Compound  Case  Method  Remark  Result
nitrogen-vacancy–hydrogen complex near the interface of SiO2-capped polar GaN  at a depth of 1.3 Å in GaN, measured from interface 1 between its Ga face (0001) and SiO2  DFT (r2SCAN)  one site in one model; the passivant doesn't stay bonded at the defect; includes a wider rearrangement of the stack; its depth differs with its charge; the same calculation in HSE06 missed its lab check  thermodynamic charge-state transition energy (+4/+2) from the valence band top of GaN 0.85 eV
missing N atom near the interface of a HfO2 film on GaN(0001)  6.2 Å into GaN from interface 2, N-polarity (000-1) face of GaN touching HfO2, 4 bonds to Ga  TASK  one site in one model; one charge is only metastable; the same calculation in HSE06 missed its lab check  thermodynamic charge-state transition energy (+2/+1) from the valence band top of GaN -0.06 eV
missing O atom near the interface of an Al2O3 film on GaN(0001)  GaN(0001)/a-Al2O3, Ga face, interface 1, distance 1.1 Å into a-Al2O3  DFT (r2SCAN)  one site in one model; a metastable level in HSE06; includes a wider rearrangement of the stack; the same calculation in HSE06 missed its lab check  thermodynamic charge-state transition energy (+1/0) from the valence band top of GaN 1.76 eV
O on N's site with added H near the interface of Si3N4 on the polar faces of GaN  at a depth of 6.0 Å in GaN, measured from interface 2 between its N face (000-1) and Si3N4  DFT (r2SCAN)  one site in one model; a metastable level in HSE06; the same calculation in HSE06 missed its lab check  thermodynamic charge-state transition energy (+1/0) from the valence band top of GaN 0.72 eV
Ga vacancy near the Al2SiO5/GaN(0001) interface  4.1 Å deep in GaN from interface 2, the N-polar (000-1) face of GaN in contact with Al2SiO5, 4-fold N coordinated  DFT (r2SCAN)  one site in one model; the same calculation in HSE06 missed its lab check  thermodynamic charge-state transition energy (0/-1) from the valence band top of GaN 1.04 eV; thermodynamic charge-state transition energy (-1/-2) from the valence band top of GaN 1.42 eV